compound; space group; system; functional; remark; result
alpha-quartz SiO2; P3221; As on Si's site next to interstitial H; DFT-HSE06; -; "defect magnetic moment μ in the q = 0 state 0 μ_B; defect magnetic moment μ in the q = -2 state 0 μ_B"
wurtzite gallium mononitride; -; diffusion of interstitial Ti, charge state +2, unpaired electrons: 2; DFT-r2SCAN; "If the spin changes on the way, to 0 unpaired electrons, the barrier in r2SCAN could be as low as 1.26 eV; If the spin changes on the way, to 0 unpaired electrons, the barrier in HSE06 could be as low as 1.52 eV; this method missed its lab check"; (0 0 1) in-plane migration barrier 1.94 eV
BaWS4; P21/c; (001) surface, ending in S over S and S, from the bulk band edges; DFT-HSE06; -; E_vac − E_VBM 6.8 eV
ZnBe₃Te₄; P4̄3m, #215; Li replacing Be; DFT-HSE06; -; "ε(0/-1) − Ev 0.12 eV; Ec − ε(0/-1) 2.59 eV"
bismuth oxysulphide (Bi₂O₂S); Pnnm, #58; (100) face, O termination above Bi and S, from the bulk band edges; DFT-r2SCAN; -; electron affinity 3.9 eV
InAlSb₂; P4̄m2, #115; Sb-on-In antisite; DD-RSH-CAM; further charges may be stable; "ε(+2/+1) − Ev 0.41 eV; Ec − ε(+2/+1) 0.93 eV; ε(+1/0) − Ev 0.78 eV; Ec − ε(+1/0) 0.56 eV"
Ni₃Ge₀.₅Sn₀.₅; Pm3̄m, #221; disordered solid solution; DFT-r2SCAN; -; E_form -0.2 eV per atom
Mg₄VN₄(001) surface; P1̄, #2; a half-occupied layer of Mg termination above N; DFT-r2SCAN; -; "E − E_VBM of occupied surface states 0.14 eV; tensile surface stress τ averaged over in-plane directions 0.7 N/m"
NaNd₃GeS₇(101̄0) surface; P6₃, #173; S termination above S and Nd, from the bulk band edges; DFT-HSE06; 4f levels left out; E_vac − E_VBM 6.5 eV
Ag₂CdZn₃Ga₂S₈(011) surface; P1, #1; Ag termination above S, from the bulk band edges; DFT-r2SCAN; -; electron affinity 4.2 eV
4H-carborundum; -; defect pair of Mg replacing Si and a Si vacancy; DFT-HSE06; "Mg_Si–v_Si can rearrange into a lower defect; v_Si can rearrange into a lower defect"; pair binding energy (energy released on pairing) for Mg_Si• + V_Si× → (Mg_Si-V_Si)• 1.21 eV
Ag₂CuPSe₄; I4̄, #82; Se vacancy, under the most favorable growth conditions for the defect; r2SCAN with HSE06 band edges; further charges may be stable; "defect formation energy ΔHD,q (q = +2, EF = EV) 1.34 eV; defect formation energy ΔHD,q (q = 0, EF = EV) 1.21 eV"
SrZnPF(102) surface; P4/nmm, #129; ZnF termination above SrP; DFT-r2SCAN; -; "E − E_VBM of occupied surface states 0.15 eV; tensile surface stress τ averaged over in-plane directions 1.1 N/m"
chalcopyrite Ga2AsP; I-42d; As vacancy; DD-RSH-CAM; further charges may be stable; "ε(-2/-3) − Ev 1.99 eV; Ec − ε(-2/-3) 0.14 eV"
stannic sulfide (SnS₂); Fd3̄m, #227; S interstitial, under the most favorable growth conditions for the defect; r2SCAN with HSE06 band edges; further charges may be stable; "defect formation energy ΔHD,q (q = +4, EF = EV) -1.33 eV; defect formation energy ΔHD,q (q = +3, EF = EV) -0.99 eV; defect formation energy ΔHD,q (q = +2, EF = EV) -0.56 eV; defect formation energy ΔHD,q (q = +1, EF = EV) 0.34 eV; defect formation energy ΔHD,q (q = 0, EF = EV) 1.26 eV; defect formation energy ΔHD,q (q = -1, EF = EV) 4.33 eV"
MgZnPtO₄(101) surface; Imma, #74; a half-occupied layer of Mg termination above Zn; DFT-r2SCAN; -; "E − E_VBM of occupied surface states 0.23 eV; tensile surface stress τ averaged over in-plane directions -1.3 N/m"